Within transition-state theory on rev-vdW-DF2//r2SCAN+rVV10, phenol adsorbed on bare TiN(100) slab (1.16 nm² surface unit cell) (remark: not checked against measurements) is found to have a Arrhenius activation energy of molecular desorption (250 °C) of 0.84 eV, a log10 of the rate constant of molecular desorption in s⁻¹ (150 °C) of 7.3, a log10 of the rate constant of molecular desorption in s⁻¹ (250 °C) of 9.2, a log10 of the rate constant of molecular desorption in s⁻¹ (350 °C) of 10.5 and a log10 of the rate constant of molecular desorption in s⁻¹ (450 °C) of 11.4.
Tetrakis(dimethylamido)hafnium adsorbed on a full inhibitor layer of benzotriazole (bound by benzotriazole → C6H5N3*; 2.0 per nm²), less one molecule per cell, on bare W(110) (1.48 nm² cell) was studied in transition-state theory on r2SCAN+rVV10 (remark: not checked against measurements; with estimated vibrations), where its Arrhenius activation energy of molecular desorption (250 °C) equals 2.52 eV, its log10 of the prefactor of molecular desorption in s⁻¹ (250 °C) equals 23.7, its log10 of the rate constant of molecular desorption in s⁻¹ (150 °C) equals -6.3, its log10 of the rate constant of molecular desorption in s⁻¹ (250 °C) equals -0.6 and its log10 of the rate constant of molecular desorption in s⁻¹ (350 °C) equals 3.3.
Within transition-state theory on optB88-vdW//r2SCAN+rVV10, tricarbonyl(cycloheptatriene)molybdenum adsorbed on a full inhibitor layer of butylphosphonic acid (bound by BuPO3H2 + OH* → PC4H10O3* + H2O; 5.4 per nm²), less one molecule per cell, on amorphous Al2O3 with 7.2 OH per nm² (1.11 nm² cell) (remark: not checked against measurements; one patch of a glass that a learned potential made; the reference layer relaxed to a lower form; the slab has a lower form; with estimated vibrations) is found to have a Arrhenius activation energy of molecular desorption (250 °C) of 0.89 eV, a log10 of the rate constant of molecular desorption in s⁻¹ (150 °C) of 7.3, a log10 of the rate constant of molecular desorption in s⁻¹ (250 °C) of 9.4 and a log10 of the rate constant of molecular desorption in s⁻¹ (350 °C) of 10.7.
MoO2Cl2 adsorbed on a full inhibitor layer of acetic acid (bound by AcOH → C2H3O2* + ½ H2; 6.8 per nm²) on Co(0001) (clean surface) (1.47 nm² surface unit cell) was studied in transition-state theory on r2SCAN+rVV10 (remark: not checked against measurements; the adsorbed precursor is ionized, so this holds only at about one per cell; with estimated vibrations), where its Arrhenius activation energy of molecular desorption (400 °C) equals 0.63 eV, its log10 of the prefactor of molecular desorption in s⁻¹ (400 °C) equals 16.4, its log10 of the rate constant of molecular desorption in s⁻¹ (250 °C) equals 10.3, its log10 of the rate constant of molecular desorption in s⁻¹ (400 °C) equals 11.7 and its log10 of the rate constant of molecular desorption in s⁻¹ (550 °C) equals 12.5.
(cyclopentadienyl)tris(dimethylamido)hafnium adsorbed on a full inhibitor layer of butyltrihydroxysilane (bound by Si(nBu)(OH)3 + OH* → SiC4H11O3* + H2O; 4.2 per nm²) on a-HfO2 with a surface OH coverage of 6.7 per nm² (1.19 nm² surface unit cell) was studied in transition-state theory on optB88-vdW//r2SCAN+rVV10 (remark: not checked against measurements; one patch of a glass that a learned potential made; the reference layer relaxed to a lower form; with estimated vibrations), where its Arrhenius activation energy of molecular desorption (250 °C) equals 0.99 eV, its log10 of the rate constant of molecular desorption in s⁻¹ (150 °C) equals 7.3, its log10 of the rate constant of molecular desorption in s⁻¹ (250 °C) equals 9.6 and its log10 of the rate constant of molecular desorption in s⁻¹ (350 °C) equals 11.1.
BCl3 adsorbed on amorphous Si2N2O with 1.7 NH2, 3.4 OH and 3.4 NH per nm² (1.18 nm² cell) was studied in transition-state theory on ωB97M-V//r2SCAN+rVV10 (remark: not checked against measurements; includes a surface proton's move; one patch of a glass that a learned potential made; the slab has a lower form), where its Arrhenius activation energy of molecular desorption (250 °C) equals 1.45 eV, its log10 of the rate constant of molecular desorption in s⁻¹ (150 °C) equals 0.6, its log10 of the rate constant of molecular desorption in s⁻¹ (250 °C) equals 3.9, its log10 of the rate constant of molecular desorption in s⁻¹ (350 °C) equals 6.2 and its log10 of the rate constant of molecular desorption in s⁻¹ (450 °C) equals 7.8.
Within transition-state theory on r2SCAN+rVV10, MoO2Br2 adsorbed on amorphous SiO2 with 4.1 OH per nm² (1.45 nm² cell) (remark: not checked against measurements; one patch of a glass that a learned potential made; the slab has a lower form) is found to have a Arrhenius activation energy of molecular desorption (250 °C) of 0.78 eV, a log10 of the prefactor of molecular desorption in s⁻¹ (250 °C) of 17.8, a log10 of the rate constant of molecular desorption in s⁻¹ (150 °C) of 8.5, a log10 of the rate constant of molecular desorption in s⁻¹ (250 °C) of 10.3, a log10 of the rate constant of molecular desorption in s⁻¹ (350 °C) of 11.5 and a log10 of the rate constant of molecular desorption in s⁻¹ (450 °C) of 12.3.
Within transition-state theory on r2SCAN+rVV10, tricarbonyl(trimethylenemethane)ruthenium adsorbed on a full inhibitor layer of acetic acid (bound by AcOH + OH* → C2H3O2* + H2O; 4.1 per nm²), less one molecule per cell, on amorphous TiO2 with 4.1 OH per nm² (1.46 nm² cell) (remark: not checked against measurements; one patch of a glass that a learned potential made; with estimated vibrations) is found to have a Arrhenius activation energy of molecular desorption (250 °C) of 0.68 eV, a log10 of the prefactor of molecular desorption in s⁻¹ (250 °C) of 17.6, a log10 of the rate constant of molecular desorption in s⁻¹ (150 °C) of 9.4, a log10 of the rate constant of molecular desorption in s⁻¹ (250 °C) of 11.0 and a log10 of the rate constant of molecular desorption in s⁻¹ (350 °C) of 12.0.